DFT results

Task: estimate the transition-state theory with Eckart tunneling on ωB97M-V//ωB97X-D3(BJ) result for the gas-phase ligand exchange SiHCl3 + SiF4 → SiCl3F + SiHF3 (remark: not checked against measurements).
Answer: log10 P_rxn (per collision, T = 100 °C, high-pressure limit) -31.1, log10 P_rxn (per collision, T = 200 °C, high-pressure limit) -25.6, log10 P_rxn (per collision, T = 300 °C, high-pressure limit) -22.0 and log10 P_rxn (per collision, T = 400 °C, high-pressure limit) -19.4

Task: estimate the transition-state theory with Eckart tunneling on ωB97M-V//ωB97X-D3(BJ) result for the gas-phase protolysis Sn(CH3)3(NH2) + NH3 → Sn(CH3)2(NH2)2 + CH4 (remark: this method missed its lab check on rates).
Answer: log10 P_rxn (per collision, T = 100 °C, high-pressure limit) -27.0, log10 P_rxn (per collision, T = 200 °C, high-pressure limit) -22.3, log10 P_rxn (per collision, T = 300 °C, high-pressure limit) -19.2 and log10 P_rxn (per collision, T = 400 °C, high-pressure limit) -16.9

Q: What does transition-state theory with Eckart tunneling on ωB97M-V//ωB97X-D3(BJ) give for the reaction of HfFI3 with HF to form HfF2I2 and HI in the gas phase (remark: this method missed its lab check on rates)?
A: The log10 P_rxn (per collision, T = 100 °C, high-pressure limit) is -3.5, the log10 P_rxn (per collision, T = 200 °C, high-pressure limit) is -3.5, the log10 P_rxn (per collision, T = 300 °C, high-pressure limit) is -3.5 and the log10 P_rxn (per collision, T = 400 °C, high-pressure limit) is -3.4.

Q: What does transition-state theory with Eckart tunneling on ωB97M-V//ωB97X-D3(BJ) give for the reaction of SiBr3OCH3 with CH3OH to form SiBr2(OCH3)2 and HBr in the gas phase (remark: this method missed its lab check on rates)?
A: The log10 P_rxn (per collision, T = 100 °C, high-pressure limit) is -13.1, the log10 P_rxn (per collision, T = 200 °C, high-pressure limit) is -11.6, the log10 P_rxn (per collision, T = 300 °C, high-pressure limit) is -10.6 and the log10 P_rxn (per collision, T = 400 °C, high-pressure limit) is -9.9.

Task: estimate the transition-state theory with Eckart tunneling on ωB97M-V//ωB97X-D3(BJ) result for the gas-phase oxidative addition Rh(EtCp) + CH3OH → RhH(CH3O)(EtCp) (remark: this method missed its lab check on rates; needs a change of spin, so may be far slower; another path, which needs no crossing of spins, may set the rate; may be far slower at low pressure).
Answer: log10 of the singlet-channel reaction efficiency k/k_coll at 100 °C in the high-pressure limit -8.1, log10 of the singlet-channel reaction efficiency k/k_coll at 200 °C in the high-pressure limit -7.9, log10 of the singlet-channel reaction efficiency k/k_coll at 300 °C in the high-pressure limit -7.6 and log10 of the singlet-channel reaction efficiency k/k_coll at 400 °C in the high-pressure limit -7.5

Task: estimate the transition-state theory with Eckart tunneling on ωB97M-V//ωB97X-D3(BJ) result for the gas-phase formation of MoO(SiCl3)F3 and SiCl3F from MoOF4 and Si2Cl6 by silylation (remark: not checked against measurements).
Answer: log10 P_rxn (per collision, T = 100 °C, high-pressure limit) -27.0, log10 P_rxn (per collision, T = 200 °C, high-pressure limit) -22.6, log10 P_rxn (per collision, T = 300 °C, high-pressure limit) -19.6 and log10 P_rxn (per collision, T = 400 °C, high-pressure limit) -17.5

Task: estimate the transition-state theory with Eckart tunneling on ωB97M-V//ωB97X-D3(BJ) result for the reaction of SiH2Cl2 with CH3CH2OH to form SiHCl2OCH2CH3 and H2 in the gas phase (remark: this method missed its lab check on rates).
Answer: log10 P_rxn (per collision, T = 100 °C, high-pressure limit) -19.8, log10 P_rxn (per collision, T = 200 °C, high-pressure limit) -17.0, log10 P_rxn (per collision, T = 300 °C, high-pressure limit) -15.0 and log10 P_rxn (per collision, T = 400 °C, high-pressure limit) -13.6

Q: What does transition-state theory with Eckart tunneling on ωB97M-V//ωB97X-D3(BJ) give for the gas-phase protolysis SiBr2(NH2)2 + NH3 → SiBr(NH2)3 + HBr (remark: this method missed its lab check on rates; a lower saddle may exist)?
A: The log10 P_rxn (per collision, T = 100 °C, high-pressure limit) is -5.0, the log10 P_rxn (per collision, T = 200 °C, high-pressure limit) is -5.0, the log10 P_rxn (per collision, T = 300 °C, high-pressure limit) is -5.0 and the log10 P_rxn (per collision, T = 400 °C, high-pressure limit) is -5.0.

Q: What does transition-state theory with Eckart tunneling on ωB97M-V//ωB97X-D3(BJ) give for the gas-phase protolysis Ti(OH)3Cl + H2O → Ti(OH)4 + HCl (remark: this method missed its lab check on rates)?
A: The log10 P_rxn (per collision, T = 100 °C, high-pressure limit) is -7.8, the log10 P_rxn (per collision, T = 200 °C, high-pressure limit) is -7.2, the log10 P_rxn (per collision, T = 300 °C, high-pressure limit) is -6.7 and the log10 P_rxn (per collision, T = 400 °C, high-pressure limit) is -6.4.

Q: What does transition-state theory with Eckart tunneling on ωB97M-V//ωB97X-D3(BJ) give for the gas-phase abstraction ZrCl4 + GeH3 → ZrCl3 + GeH3Cl (remark: not checked against measurements)?
A: The log10 P_rxn (per collision, T = 100 °C, high-pressure limit) is -10.1, the log10 P_rxn (per collision, T = 200 °C, high-pressure limit) is -8.8, the log10 P_rxn (per collision, T = 300 °C, high-pressure limit) is -7.9 and the log10 P_rxn (per collision, T = 400 °C, high-pressure limit) is -7.3.

Task: estimate the transition-state theory with Eckart tunneling on ωB97M-V//ωB97X-D3(BJ) result for the gas-phase reaction Ru(C2H5)Cp(CO)2 + Si(NH2)(OSiH3)3 → Ru(NH2)Cp(CO)2 + Si(OSiH3)3(CH2CH3) (second reactant: a molecular model of an amino group on oxide; surface modeled: silicon oxynitride) (remark: not checked against measurements; part of the path wasn't followed, so the barrier may be higher).
Answer: log10 P_rxn (per collision, T = 100 °C, high-pressure limit) -41.7, log10 P_rxn (per collision, T = 200 °C, high-pressure limit) -34.8, log10 P_rxn (per collision, T = 300 °C, high-pressure limit) -30.3 and log10 P_rxn (per collision, T = 400 °C, high-pressure limit) -27.0

Q: What does transition-state theory with Eckart tunneling on ωB97M-V//ωB97X-D3(BJ) give for the reaction of Si(CH3)4 with HI to form SiI(CH3)3 and CH4 in the gas phase (remark: this method missed its lab check on rates)?
A: The log10 P_rxn (per collision, T = 100 °C, high-pressure limit) is -22.3, the log10 P_rxn (per collision, T = 200 °C, high-pressure limit) is -18.3, the log10 P_rxn (per collision, T = 300 °C, high-pressure limit) is -15.7 and the log10 P_rxn (per collision, T = 400 °C, high-pressure limit) is -13.9.